An Ir-on-Si substitution (Ir_Si) in zinc-blende SiGe (ordered alloy, q = 0, S = 1/2, approximately C_3v symmetry) was studied in DD-PBE0 on HSE06 geometries, where its total spin population on the Ge atoms equals 0.43 electrons, its total spin population on the Ir atoms equals 0.27 electrons and its total spin population on the Si atoms equals 0.30 electrons.